Simulation summary

Within r2SCAN, a tellurium-for-phosphorus substitution (Te(P)) (9-fold site) in TiIrP in P31m (1 in 9) is found to have a computed highest occupied to lowest unoccupied eigenvalue gap of 0.000 eV.
A neutral oxygen vacancy defect (Vac(O)) (4-fold site) in CaBi2ZrO6 in R3 (30-atom cell) was studied in LDA, where its computed highest occupied to lowest unoccupied eigenvalue gap equals 1.212 eV.
Within r²SCAN+D3(BJ)-ATM+SOC, a neutral Se interstitial in Sn2SSe2Te in C2/m (24-atom cell) is found to have a computed highest occupied to lowest unoccupied eigenvalue gap of 0.000 eV.
Within DD-RSH-CAM, a neutral hydrogen vacancy defect (Vac(H)) (site 3 of 3) in β-CaB2H8 in P42/m (44-atom cell) is found to have a computed highest occupied to lowest unoccupied eigenvalue gap of 3.915 eV, a net μ_spin per cell of 1 μB and a highest spin magnetic moment among all atomic sites of 0.331 μB.
ordered InP0.25As0.5Sb0.25 in P1 was studied in BEEF-vdW, where its computed highest occupied to lowest unoccupied eigenvalue gap equals 0.000 eV.
ordered Sn0.25Ge0.75 in P-6m2 was studied in HSE06, where its computed highest occupied to lowest unoccupied eigenvalue gap equals 0.028 eV.
Sb substituting for S in Pt2SSe in P-4m2 (1 in 8) was studied in vdW-DF-cx, where its computed highest occupied to lowest unoccupied eigenvalue gap equals 0.000 eV.
Within r2SCAN, a neutral arsenic vacancy defect (Vac(As)) (next to 3 Sc and 3 Y) in Y5Sc3As8 in R-3m (32-atom cell) is found to have a computed highest occupied to lowest unoccupied eigenvalue gap of 0.000 eV.
Within rVV10, an iodine-for-selenium substitution (I(Se)) (site 1 of 3) in Sn2PtS3Se3 in P3m1 (1 in 12) is found to have a computed highest occupied to lowest unoccupied eigenvalue gap of 0.000 eV.
Within HSE06, InSn5Ge6Si4 in P1 (far pair) is found to have a computed highest occupied to lowest unoccupied eigenvalue gap of 0.000 eV.
A phosphorus-for-oxygen substitution (P(O)) in Ba4O3 in P-43m (1 in 12) was studied in r²SCAN+D4, where its computed highest occupied to lowest unoccupied eigenvalue gap equals 0.000 eV.
Within HSE06+D3(BJ), a neutral tungsten vacancy defect (Vac(W)) (next to 6 S) in WSTe in P-6m2 (24-atom cell) (remark: doubtful: the moment doesn't fit the electron count, so bands are partly filled on this k-mesh) is found to have a computed highest occupied to lowest unoccupied eigenvalue gap of 0.000 eV, a net μ_spin per cell of 1 μB and a highest spin magnetic moment among all atomic sites of 0.078 μB.
Within PBEsol, a molybdenum-for-arsenic substitution (Mo(As)) in CoAsO4 in Imma (1 in 4) is found to have a computed highest occupied to lowest unoccupied eigenvalue gap of 0.203 eV.
Within PBEsol, a selenium-for-germanium substitution (Se(Ge)) in chalcopyrite CdGeAs2 (25% Se) is found to have a computed highest occupied to lowest unoccupied eigenvalue gap of 0.000 eV.
A sodium-for-barium substitution (Na(Ba)) (site 1 of 3) in hexagonal perovskite Ba5Ta4O15 (1 in 5) was studied in HSE06, where its computed highest occupied to lowest unoccupied eigenvalue gap equals 0.000 eV and its highest spin magnetic moment among all atomic sites equals 0.092 μB.
A bismuth-for-tin substitution (Bi(Sn)) in Ca2SnO4 in Imma (1 in 4) was studied in LDA, where its computed highest occupied to lowest unoccupied eigenvalue gap equals 0.000 eV.
Within r2SCAN, a bismuth-for-tellurium substitution (Bi(Te)) in chalcopyrite CuInTe2 (1 in 16) (remark: doubtful: the moment doesn't fit the electron count, so bands are partly filled on this k-mesh) is found to have a computed highest occupied to lowest unoccupied eigenvalue gap of 0.000 eV.
Within MS-PBEl, an antimony-for-iron substitution (Sb(Fe)) in K2FeGeTe4 in I-42m (1 in 4) is found to have a computed highest occupied to lowest unoccupied eigenvalue gap of 0.000 eV.
A neutral niobium vacancy defect (Vac(Nb)) (site 1 of 2) in α-NbO2 in I41/a (48-atom cell) was studied in r2SCAN, where its computed highest occupied to lowest unoccupied eigenvalue gap equals 0.000 eV.
Within r²SCAN+rVV10, a neutral hydrogen interstitial defect (H(i)) in Pb3SnSe4 in I4/mmm (32-atom cell) is found to have a computed highest occupied to lowest unoccupied eigenvalue gap of 0.000 eV.
A phosphorus-for-tellurium substitution (P(Te)) in CuHg2GaTe4 in I-42m (1 in 16) was studied in LDA, where its computed highest occupied to lowest unoccupied eigenvalue gap equals 0.000 eV.
S substituting for Te (site 4 of 4) in In5Ga3Te4Se4 in Pm (1 in 8) was studied in r2SCAN, where its computed highest occupied to lowest unoccupied eigenvalue gap equals 0.666 eV.
Within AM05, Pt substituting for Ag in CaAgBi in Cmc21 (1 in 8) is found to have a computed highest occupied to lowest unoccupied eigenvalue gap of 0.000 eV.
Within HSE06, a neutral Ge vacancy (site 5 of 5) in Ge13Si in R3 (42-atom cell) is found to have a computed highest occupied to lowest unoccupied eigenvalue gap of 0.000 eV.